Computed values

crystal & space group & theory & remark & enthalpy of formation [eV/atom] \\
\hline
KInGe & P$\bar{6}$m2, No. 187 & MACE-MPA-0 (machine-learned potential) & - & -0.1 \\
VMo2B2 & P4/mbm & SCAN & - & -0.6 \\
Pb$_7$Se$_6$Te & R3m, No. 160 & r2SCAN+SOC & doubtful: it includes the strain energy of another functional's geometry & -0.4 \\
SrK$_2$S$_2$ & P$\bar{3}$m1, No. 164 & LDA & - & -1.6 \\